Simulation summary

When a surface O atom (bonded to 3 Ti; 0.1 Å below the adsorbate-free surface's top heavy atom; one of 3 alike) beside reacted Sn(NMe2)4 (split into C6H20N3Sn (with H2 from the slab, with no bond to the surface) and C2H7N (with H from the slab, with no bond to the surface)) on O-terminated TiN(111) (1 ML of O on the sites of the next N layer, with H on one third of the O atoms) (coverage 1.08 per nm²) is calculated with r2SCAN+rVV10 (remark: an idealized termination; other products may be lower), the shortest bond length O-Ti is 1.98 Å and the longest bond length O-Ti is 2.00 Å.